Simulation summary

1. initially bare hexagonal La2O3(0001), after replacing 5.8 O per nm² by 2 Br each, reaction O(surface) + 2 HBr(g) → 2 Br(surface) + H2O(g), 1.20 nm² cell: HSE06//r²SCAN+rVV10 (remark: not checked against measurements; a rebuilt layer, which a real surface needn't reach) mean ΔE_rxn from zero up to this coverage -2.97 eV, incremental reaction energy, averaged from 3.3 per nm² up to this coverage -2.88 eV
2. ZrN(100) slab, initially bare, with O surface coverage of 2.4 atoms per square nanometre, reaction H2O(g) → O(surface) + H2(g), lateral cell area of 0.84 nm²: RPBE//r²SCAN+rVV10 (remark: not checked against measurements; a rebuilt layer, which a real surface needn't reach) mean ΔE_rxn from zero up to this coverage -0.72 eV
3. initially bare 4H-SiC(112̄0) after adsorption of 7.5 Cl per nm², reaction 1/2 Cl2(g) → Cl(surface), lateral cell area of 1.07 nm²: HSE06//r²SCAN+rVV10 (remark: r2SCAN+rVV10 missed its lab check on metals) mean ΔE_rxn from zero up to this coverage -2.06 eV, incremental reaction energy, averaged from 3.7 per nm² up to this coverage -2.01 eV
4. rearranged bare β-Si₃N₄(0001) after HF adsorption to a coverage of 2.7 nm⁻², reaction HF(g) → HF(surface, split or whole), lateral cell area of 1.50 nm²: RPA@PBEsol//r²SCAN+rVV10 (remark: not checked against measurements; a rebuilt layer, which a real surface needn't reach; its edge-sharing tetrahedra may be unusually reactive) mean ΔE_rxn from zero up to this coverage -3.98 eV
5. initially bare Ag(111), after adsorbing 27.8 H per nm², reaction H(g) → H(surface), 0.86 nm² cell: r²SCAN+rVV10 (remark: this method missed its lab check; a rebuilt layer, which a real surface needn't reach) mean ΔE_rxn from zero up to this coverage -2.00 eV
6. initially bare Ir(111), after adsorbing 11.8 O per nm², reaction O(g) → O(surface), 0.76 nm² cell: r²SCAN+rVV10 (remark: this method missed its lab check; a rebuilt layer, which a real surface needn't reach) mean ΔE_rxn from zero up to this coverage -4.35 eV
7. initially clean NiSi(010) (Pnma setting, b the shortest axis) after adsorption of 14.2 N/nm², reaction N(g) → N(surface), lateral cell area of 1.13 nm²: RPBE//r²SCAN+rVV10 (remark: not checked against measurements; a rebuilt layer, which a real surface needn't reach; the starting surface has a lower form) mean ΔE_rxn from zero up to this coverage -5.36 eV
8. initially bare (110)-oriented rutile SnO₂ after replacement of 3.1 × 10¹⁴ O atoms/cm² with 2 F per atom removed, reaction O(surface) + 2 HF(g) → 2 F(surface) + H2O(g), lateral cell area of 1.29 nm²: RPBE//r²SCAN+rVV10 (remark: not checked against measurements; sensitive to the slab's thickness) mean ΔE_rxn from zero up to this coverage -1.35 eV, incremental reaction energy, averaged from 2.3 per nm² up to this coverage -0.98 eV
9. α-quartz SiO2(10-10) with 7.6 vicinal silanols per nm², after adsorbing 4.6 HF per nm², reaction HF(g) → HF(surface, split or whole), lateral cell area of 1.31 nm²: HSE06//r²SCAN+rVV10 (remark: not checked against measurements) mean ΔE_rxn from zero up to this coverage -0.70 eV, incremental reaction energy, averaged from 3.1 per nm² up to this coverage -0.77 eV
10. GaN(101̄0) slab, initially bare, with Cl surface coverage of 8.1 atoms per square nanometre, reaction 1/2 Cl2(g) → Cl(surface), lateral cell area of 0.99 nm²: rev-vdW-DF2//r²SCAN+rVV10 (remark: not checked against measurements; a rebuilt layer, which a real surface needn't reach) mean ΔE_rxn from zero up to this coverage -1.49 eV, incremental reaction energy, averaged from 6.1 per nm² up to this coverage -1.52 eV